Calculated properties

| crystal | space group | case | method | result | measured |
|---|---|---|---|---|---|
| Pb2GeSe2Te | P3m1 | - | GW (G0W0@HSE06) | calculated smallest direct gap 1.065 eV | - |
| Ag2ZnSiO4 | Pc | -0.5% uniaxial strain along [001] | rVV10 | calculated smallest direct gap 0.586 eV | - |
| Al2 Ru1 Ti1 | F-43m | under 4 GPa | r2SCAN meta-GGA | calculated smallest direct gap 0.660 eV | - |
| H3 Na2 Rb1 | Immm | +1.5% strain along [001], no Poisson relaxation | HSE06 hybrid DFT | calculated smallest direct gap 4.135 eV; strain energy 0.435 meV/atom; longitudinal stress in uniaxial tension (+) or compression (−) 0.494 GPa | - |
| 8H-SiC | P63mc | +3% uniaxial strain along [0001], other dimensions held | v2-sregTM | calculated smallest direct gap 2.902 eV | unstrained SiC (3C, F-43m): smallest direct gap = 6.0 eV (298 K) |
| copper aluminum disulfide | P6$_3$/mmc | - | r2SCANh | calculated smallest direct gap 2.651 eV | CuAlS2 (chalcopyrite, I-42d): band gap = 3.5 eV (298 K) |
| Cd2Hg2ZnS5 | I-4m2 | -1.5% biaxial strain in the (001) plane | HSE06 hybrid DFT | calculated smallest direct gap 1.464 eV; strain energy 1.987 meV/atom; direction-averaged in-plane stress σ$_{ip}$ (positive for tension) -0.876 GPa | - |
| Ag2 C3 Cu1 N3 S3 | Cm | biaxially strained by +1.2% in the (001) plane | DFT (PBEsol) | calculated smallest direct gap 2.246 eV | - |
| ordered FrCs$_{1.5}$Na$_{0.5}$H$_3$ | Cm | - | HISS | calculated smallest direct gap 3.292 eV | - |
| Sr2Se3 | I41md | on the lattice of Ba2Se3 | HSE06 hybrid DFT | calculated smallest direct gap 1.523 eV | - |
| Br6 In2 K1 Lu1 | R3 | - | HISS+SOC | calculated smallest direct gap 4.620 eV | - |
| AgAlSiS4 | I-4 | - | TASK | calculated smallest direct gap 4.114 eV | - |